DFT-r2SCAN gives Zn2ScAu in Fm-3m, No. 225 a density of states N(E) averaged over approximately E_F ± 0.2 eV of 0.300 states/eV per atom and a Fermi-surface average of v_F of 6.893 10⁵ m/s.

SevenNet-0 (machine-learned potential) gives ordered Ta0.5Nb0.5W in F-43m, No. 216 a volume of 17 A^3/atom.

PBE+D3(BJ) gives Cu3CSe in Pmmm, No. 47 (uniaxially strained by +1% along [100]) a density of states N(E) averaged over approximately E_F ± 0.2 eV of 0.766 states/eV per atom.

DFT-PBEsol predicts that Nb3VC2N2 in R3m has a ΔH_f of -0.9 eV per atom.